DFT results

formula, symmetry, case, theory, remark, result
m-zirconia, -, "complex of a titanium dopant on a zirconium site and a germanium dopant on a zirconium site (Ti_{Zr}–Ge_{Zr}), charge 0, atom: Ti with 6 O at 1.84 to 2.31 Å, part of the defect", PBEsol ΔSCF on r2SCAN geometries, "such values missed their lab check, which had only other elements", Ti 2p BE shift referenced to the titanium-on-zirconium defect with charge 0 -0.12 eV
monoclinic ZrO2(010) between TiN(001) electrodes, -, Ti atom (bonded to 5 N at 2.05 to 2.16 Å; 2.1 Å from the defect's centre; in the electrode's outer plane) at an O vacancy (2.0 Å into the monoclinic ZrO2(010) from the electrode's outer plane) in a stack, r2SCAN ΔSCF, "atoms' shifts narrowly missed their lab check; one small model of the interface; the stack has a lower, rebuilt form; the stack's own moments are left out", "ΔBE (Ti 2p, same atom, with defect minus without) -0.33 eV"
2H-molybdenum disulfide, -, "complex of a titanium dopant on a molybdenum site and a selenium dopant on a sulfur site (Ti_{Mo}–Se_{S}), 2H polytype, at the measured lattice, charge -2, atom: Ti with 5 S at 2.40 Å and 1 Se at 2.52 Å, part of the defect", PBEsol ΔSCF on r2SCAN geometries, "such values missed their lab check, which had only other elements", Ti 2p BE shift referenced to the titanium-on-molybdenum defect with charge -2 -0.03 eV
β-Si3N4, P63/m, "Si on N's site next to Ti on Si's site, charge +1, on the N site with 3 Si at 1.73 Å, atom: Ti with 4 N at 1.86 to 2.50 Å and 1 Si at 2.43 Å, part of the defect", HSE06 ΔSCF on r2SCAN geometries, "such values missed their lab check, which had only other elements", Ti 2p BE shift referenced to the titanium-on-silicon defect with charge 0 -0.60 eV
ordered Hf0.5Zr0.5O2, "Pc, No. 7", "complex of a titanium dopant on a hafnium site and a lanthanum dopant on a hafnium site (Ti_{Hf}–La_{Hf}), polar orthorhombic phase, Hf and Zr in alternate (001) planes, charge -1, atom: Ti with 7 O at 1.81 to 2.58 Å, part of the defect", r2SCAN ΔSCF, "such values missed their lab check, which had only other elements", Ti 2p BE shift referenced to the titanium-on-hafnium defect with charge 0 -0.32 eV; initial-state Ti 2p binding-energy shift with respect to the Ti_Hf defect with charge 0 -0.44 eV; final-state screening term in ΔEB(Ti 2p) relative to Ti_Hf(q = 0) 0.12 eV
rutile (titanium dioxide), -, "complex of a gallium dopant on a titanium site and a gallium dopant on a titanium site (Ga_{Ti}–Ga_{Ti}), charge -2, atom: Ti with 6 O at 1.85 to 2.09 Å, 3.5 Å from the defect", PBEsol ΔSCF on r2SCAN geometries, "such values missed their lab check, which had only other elements", Ti 2p BE shift vs. pristine crystal -0.08 eV